Q: What does PBE0-D3(BJ) give for the gas-phase reaction GeHI3 → GeI3 + H?
A: The Ge-H distance to the leaving ligand in the reactant is 1.524 Å, the total Wiberg-Mayer bond order to the leaving ligand is 0.88, the relaxed force constant of the bond that breaks is 271 N/m, the Bader charge on the leaving ligand in the reactant is -0.27 e and the electronic dissociation energy to unrelaxed fragments is 296 kJ/mol.